DFT results

BEEF-vdW predicts that a (110) slab of Ga₃Ti₂ [P4/m, tetragonal] (17.6 Å thick) (remark: doubtful: it includes the strain energy of another functional's geometry) has a surface energy γ of 1.93 J/m2. DFT (r2SCAN) predicts that AgSr₂GeSi₂ [Fmmm, orthorhombic] has a DOS within ~0.4 eV of EF of 0.189 states/eV per atom. DFT (PBEsol) gives AlAgSeS [I2₁2₁2₁, orthorhombic] (remark: doubtful: the cell and its end members may not have kept one structure) a mixing energy relative to AgAlS₂ and AgAlSe₂ in the I4̄2d structure of 4.936 meV per atom. DFT (r2SCAN) predicts that a Cu substitutional on Ti (CuTi) in alpha-Cr₂Ti (1 out of 8) has a unit cell dimension a of 6.783 Å, a ⟨d⟩ from the doped site to its 16 NNs of 2.838 Å and a volume change per atom of -1.147 %. r²SCAN+SOC gives the (10-10) surface of MoPd2Au2 [P-3m1] (7.2 Å film) a DOS within ~0.2 eV of EF of 0.723 states/eV per atom. hybrid DFT (HSE06) predicts that the neutral Ga vacancy (VGa) (site 1 of 2) in AlGa₂N₃ [Cc, monoclinic] (36-atom supercell, elemental reference states) (remark: doubtful: it includes the strain energy of another functional's geometry) has a formation enthalpy of 7.85 eV. DFT (PBEsol) gives the (100) surface of BaLaS2F [P4/nmm] (8.3 Å film) a surface energy γ of 0.65 J/m2. r²SCAN+rVV10 predicts that a Sn substitutional on Y (SnY) in M'-TaYO₄ (1 out of 4) has a ΔE_sub of 7.57 eV. PET-OMAD-S (machine-learned potential) predicts that Pt₃SSe₃Te₂ [Cm, monoclinic] has a formation energy from the elements of -0.38 eV per atom. GFN1-xTB (tight binding) predicts that Al₄NPAs₂ [I4̄2m, tetragonal] has a V/N of 18.7 Å3/atom. rMGGAC predicts that a (112̄0) slab of PdRh [P3m1, trigonal] (9.5 Å thick) has a DOS within ~0.2 eV of EF of 1.705 states/eV per atom. PBEsol+D3(BJ) gives the neutral Te vacancy (VTe) (site 7 of 7) in ordered CdSe₀.₁₂₅Te₀.₈₇₅ [R3m, rhombohedral] (supercell of 48 atoms) a calculated largest energy gap near the Fermi level of 0.494 eV and a calculated highest occupied to lowest unoccupied eigenvalue gap of 0.494 eV. DFT (r2SCAN) predicts that Pb₇SeTe₆ [P1̄, triclinic] has a unit cell dimension a of 4.585 Å, a cell parameter along the b axis of 10.26 Å and a unit-cell edge length c of 11.23 Å. DFT (r2SCAN) gives a neutral In antisite on the P site (InP) (site 2 of 3) in Ga₆InP₃Sb₄ [Cm, monoclinic] (supercell of 42 atoms) a calculated highest occupied to lowest unoccupied eigenvalue gap of 0.000 eV. DFT (PBEsol) predicts that Nb3Ga2C [P4132] has a formation energy from the elements of -0.50 eV per atom. SOGGA predicts that Ag₂Au₃Sr [P6/mmm, hexagonal] has a DOS within ~0.4 eV of EF of 0.382 states/eV per atom. PET-OMAD-S (machine-learned potential) gives Al₂InC [P6₃/mmc, hexagonal] (remark: without LO-TO splitting) a top zone-centre optical mode of 544 cm-1. rVV10 predicts that ordered Hf₀.₆Zr₀.₄S₁.₆Te₀.₄ [Cm, monoclinic] has a DOS within ~0.4 eV of EF of 0.189 states/eV per atom. rVV10 predicts that a sheet of CuC4N2H4Cl2 [C2/m] (1 layer) has a CBM depth below vacuum of 5.08 eV. DFT (r2SCAN) gives a Si substitutional on Ge (SiGe) in antiperovskite Sr₃GeO [Pnma, orthorhombic] (1 out of 8) a unit cell dimension a of 7.154 Å, a cell parameter along the b axis of 10.11 Å, a unit-cell edge length c of 7.130 Å, a ⟨d⟩ from the doped site to its 8 NNs of 3.374 Å and a volume change per atom of -0.064 %. DFT (r2SCAN) gives Sn₃Co₂ [P6₃/mmc, hexagonal] a ρ of 8.587 g cm⁻³, a mean nearest-neighbour (NN) spacing of 2.551 Å, a unit cell dimension a of 4.090 Å, a unit-cell edge length c of 12.65 Å and an average distance from Co to its 8 nearest neighbors of 2.627 Å. HISS predicts that a sheet of NbMoS2Se2 [C2/m] (2 layers) has a DOS within ~0.2 eV of EF of 0.292 states/eV per atom. DFT (PBEsol) predicts that the (001) surface of GaVO4 [C2/m] (12.4 Å film) has a calculated min. direct gap of 2.199 eV. r²SCAN+rVV10 predicts that HfNi7Mn8 [I4/mmm] (close pair) has a DOS within ~0.4 eV of EF of 0.471 states/eV per atom, an electron spin polarization in an energy window around EF of -25.23 %, a total magnetic moment per cell of 70.33 μB, a highest spin magnetic moment among all atomic sites of 3.860 μB and a defect–defect interaction energy (negative if attractive) of -0.426 eV. DFT (r2SCAN) gives a Rb substitutional on Ba (RbBa) in Ag₂ThBa₂Se₅ [C2/m, monoclinic] (1 out of 6) (remark: doubtful) a ΔE_sub of 2.92 eV. r²SCAN+rVV10+SOC predicts that a 2D sheet of HfSeTe [Pm, monoclinic] (1-layer-thick film) (remark: doubtful: it includes the strain energy of another functional's geometry) has a formation energy from the elements of -1.17 eV per atom. PBEsol+D3 gives InZnSiN₃ [Cc, monoclinic] (remark: doubtful: it includes the strain energy of another functional's geometry) a formation energy from the elements of -0.63 eV per atom. rMS-RPBEl predicts that Ta2Mo4C3 [C2/m] has a DOS within ~0.4 eV of EF of 0.432 states/eV per atom. DFT (r2SCAN) predicts that Ti substituting for Sb in RhSbO4 [P21/c] (12.5% Ti) has a calculated largest energy gap near the Fermi level of 0.830 eV and a calculated highest occupied to lowest unoccupied eigenvalue gap of 0.000 eV. hybrid DFT (HSE06) gives the (010) surface of Rh2B [Pnma] (5.7 Å film) a DOS within ~0.2 eV of EF of 0.407 states/eV per atom. DFT (r2SCAN) predicts that a neutral Cl vacancy in Y3O4Cl [Cmcm] (32-atom cell) has an average outward displacement of the defect's nearest neighbors of 0.000 Å and a maximum host-atom displacement of 0.056 Å. DFT (r2SCAN) predicts that SrCu4Ga4 [I4/m] has a DOS within ~0.2 eV of EF of 0.180 states/eV per atom.